- single C atom inserted into amorphous Ta2N, mean over cells, without zero-point energy: PBEsol on rescaled r2SCAN geometries (remark: not checked against measurements; a most stable site has a host atom moved to another place, and a lower one may have been missed; an unconverged hop may be higher; for H in metallic glasses such barriers are mostly above the measured ones; a learned potential made the glass) diffusivity activation energy (E_a) 2.66 eV
- parallel bilayer of CdI2-type CaBr2 in AbC CaB stacking, sites lettered from the bottom, anions in capitals: rev-vdW-DF2 (remark: not checked against measurements; sensitive to the choice of valence shells) stacking energy relative to AbC AbC 60.17 meV per unit cell, spacing of the atomic planes bounding the van der Waals gap 3.848 angstrom
- near-interface As_Si in the Si4O5N2/Si(001) system, 1.6 Å into the amorphous Si4O5N2 from interface 2, at a site bonded to 1 N + 3 O: HISS (remark: one site in one model; includes a wider rearrangement of the stack; not converged with the cell's size; the same calculation in HSE06 missed its lab check) E(+1/0) − E_V, with E_V of Si 0.85 eV
- unsaturated bond on a Si atom bonded to three other Si atoms, close to the interface of Al2O3 on Si(001), 0.5 Å into the Si from interface 2, the lower (001) face of Si against Al2O3, total charge 0, reaction: among the atoms of Si-Cl + H2O, a step that breaks Si-Cl, Al-O and O-H and forms Si-O, Al-Cl and O-H: HISS (remark: one path at one site in one model; a more direct path may be much lower; more than one step, with one saddle converged; the products have a lower arrangement; not checked against measurements) reverse reaction barrier 1.15 eV
- HfN (Fm-3m), Pd migration by the vacancy mechanism, on Hf's site, paired with a vacancy of Hf: r2SCAN Bader charge on Pd in the most stable configuration 0.06 e, Pd magnetic moment in the lowest-energy configuration 0 μB, ground-state relaxation volume 1.9 Å³, minimum Pd-N distance in the ground state 2.06 angstrom
- rutile tin dioxide (#136), Ga_Sn–In_Sn center, charge -1, spin 1/2, about Cs symmetry, nucleus: Sn with 6 O at 2.06 to 2.08 Å, 4.79 Å from the atom with the most spin, mean of 2 alike: r2SCAN on HSE06 geometries (remark: the isotropic part lacks core polarization) a_iso(¹¹⁹Sn) 18.2 MHz, A_dip(¹¹⁹Sn) (A∥ = A_iso + 2A_dip) -0.68 MHz
- F_O defect in a-Ga-Zn-O (Ga/Zn = 1/2), at an O site originally bonded to Zn at 1.95 Å, Zn at 1.97 Å, Zn at 2.00 Å, Zn at 2.02 Å: HISS (remark: a learned potential made the glass; not checked against measurements; one site in one model; includes a lasting rearrangement of the glass) Fermi level, counted upwards from the conduction band minimum, at which the ion takes two electrons and parts into a neutral O vacancy and a distant ion (charge +1) 0.61 eV
- hydroxylated α-Al2O3(0001) slab carrying 15.3 bridging OH groups per square nanometer of surface, Ru atom (in a molecule with no bond to the surface; bonded to 7 C) of intact adsorbed tricarbonyl(1,3-cyclohexadiene)ruthenium, coverage 0.73 per nm²: PBEsol ΔSCF on r2SCAN+rVV10 geometries (remark: its lab check passed, but had no case like this; its calibration, in a metal, may not carry over; less sure for a transition metal in a compound) Ru 3d5/2 BE (vs. E_vac of the adsorbate-free surface, one-point calibration to experiment) 286.36 eV